Simulation summary

| Compound | Case | Theory | Remark | net Bader charge on the reacting Si atom at the saddle point [e] | net Bader charge on the reacting O atom at the saddle point [e] | net Bader charge on the reacting C atom at the saddle point [e] | net Bader charge on the reacting Cl atom at the saddle point [e] |
|---|---|---|---|---|---|---|---|
| amorphous SiO2 at a free-OH density of 1.4 nm⁻² | ligand transfer O* + CH3COCl → O-CO(CH3)* + Cl*, which hands Cl to a top Si atom (originally bonded to 4 O), 1.45 nm² surface cell | r2SCAN+rVV10 | one patch of a glass that a learned potential made; the site is in a strained three-membered ring; the surface is metastable, as it has a lower form | 3.28 | -1.54 | 1.29 | -0.53 |